Simulation summary

[r2SCAN] Na6CdGe2 (C2/m): V/N = 26.1 Å³/atom
[r2SCAN] Al2FeGaHf3Rh2 (Imm2): dNN(Fe–Al) = 2.45 Å, dNN(Fe–Ga) = 2.45 Å, dNN(Rh–Al) = 2.62 Å, dNN(Hf–Rh) = 2.75 Å
[r²SCAN+rVV10] C10H10CdCl2N2 (P2_1/c): C 2p PDOS per atom integrated over occupied states = 2.9, C 2p-band center vs. VBM (occupied states) = -4.57 eV, Cl 3p PDOS per atom integrated over occupied states = 5.7, Cl 3p-band center vs. VBM (occupied states) = -1.09 eV
[r2SCAN] Sr3Ga2Al3 (P63/mmc): electronic DOS at the Fermi energy = 0.38 per eV per atom
[r²SCAN+rVV10] KMnP2Se7 (P1): local magnetic moment on Mn = 3.83 μ_B
[r2SCAN] N5ScZr4 (I4/m): electronic DOS at the Fermi energy = 0.29 per eV per atom
[r²SCAN shifted to the HSE06 gap] Ag3K7O8 (P1): calculated onset–gap separation (E_onset − E_gap) = 0.16 eV, direct optical absorption onset E_onset at 10 μm⁻¹ = 2.99 eV, 589 nm absorption coefficient due to k-conserving transitions = 0.00 per μm, ideal solar conversion efficiency of a 0.5 micron thick PV cell without phonon-assisted absorption = 6.6 %
[r2SCAN] hexagonal manganese antimonide: Bader volume averaged over Mn sites = 13.6 Å3, Bader volume averaged over Sb sites = 29.6 Å3
[r2SCAN] BaSr4In5 (P4/mmm): volume dependence of the magnetic moment, ∂ln m/∂ln V = 5.31, bulk modulus −V(∂P/∂V) = 25.5 GPa
[r²SCAN+rVV10 shifted to the HSE06 gap] Cl6CsPbTb (P312): refractive index for 589 nm light polarised normal to the c axis = 1.77, refractive index n in the crystallographic c direction at λ = 589 nm = 1.73
[r²SCAN+rVV10] Cl6RbRu (Cccm): energy above the ground-state hull = 25 meV atom⁻¹, E_coh per atom = 3.08 eV atom⁻¹, density = 2.94 g/cm^3
[r²SCAN+rVV10 shifted to the HSE06 gap] FrRbS2 (Imm2): a-axis refractive index at 589 nm = 1.78, refractive index nb at 589 nm = 1.99, refractive index n in the crystallographic c direction at λ = 589 nm = 1.78
[r²SCAN+rVV10] C26H24MnN6O2S2 (P-1): ratio of bulk modulus to shear modulus = 2.16, longitudinal elastic wave velocity (vl) = 3.90 km s⁻¹, S-wave velocity VS = 2.09 km s⁻¹, mean sound velocity vm = 2.33 km s⁻¹, Debye characteristic temperature = 325 K, minimal lattice thermal conductivity (k_min) = 0.99 W/m·K
[r2SCAN] CuSnTi2 (P4/mmm): mean interband ε″ (800–2500 nm) = 32
[r²SCAN+U] CoV3(PO4)4 (P1): local magnetic moment on Co = -2.57 μ_B
[r2SCAN] Ga6V6Zr (Immm): Zr-site Vzz = -1.93 ×10²¹ V/m², ηQ(Zr) = 0.63, Zr NQCC (absolute value) = 8.22 MHz, max. NQR freq. (Zr) = 2.31 MHz